Compound  System  Theory  Remark  Result
Si(111)-CH3 with 100 % atop coverage of the top Si atoms  one impact of a neutral 25 eV Ar atom, along the normal, aimed 0.1 Å from the highest Si atom, closest distance of the line 0.96 Å to H 2.3 Å above the top and 0.99 Å to H 2.3 Å above the top, with the slab at 0 K, depths taken from the host's highest atom, positive beneath, negative above  r²SCAN molecular dynamics  one trajectory, not a mean  gain in potential energy (at 1.2 fs) -0.01 eV; gain in potential energy (at 7.1 fs) 0.25 eV; gain in potential energy (at 13.1 fs) 2.43 eV; gain in potential energy (at 19.8 fs) 8.32 eV; gain in potential energy (at 31.5 fs) 11.26 eV; gain in potential energy (at 72.1 fs) 10.85 eV
initially bare Cu(111), then modified (added Cl: 6.1 per nm²)  recoil ejection of CuCl from the surface, kick along the outward normal to the group CuCl as a whole with ligands that it shared with its neighbours, which has 9 Cu-Cu and 2 Cl-Cu bonds to the surface and whose Cu lies 1.86 Å below the highest atom, 0.66 nm² cell at 0 K, one trajectory after a recoil of 6.766 eV  r²SCAN molecular dynamics  -  gain in potential energy (at 15.18 fs) 0.62 eV; gain in potential energy (at 30.37 fs) 1.31 eV; gain in potential energy (at 45.85 fs) 1.92 eV; gain in potential energy (at 62.72 fs) 2.73 eV; gain in potential energy (at 81.31 fs) 3.14 eV; gain in potential energy (at 103.49 fs) 3.67 eV